Computed values

When a Mn-on-Ga substitution in hexagonal GaN (charge 0, spin 2, about C3v symmetry, nucleus: Ga with 4 N at 1.93 to 1.96 Å, 3.19 Å from the atom with the most spin, mean of 6 alike) is calculated with PBEsol on HSE06 geometries (remark: the isotropic part lacks core polarization), the isotropic hyperfine parameter a(⁶⁹Ga) is 18.1 MHz and the axial hyperfine coupling constant b of ⁶⁹Ga (with A∥ = a + 2b) is 1.02 MHz.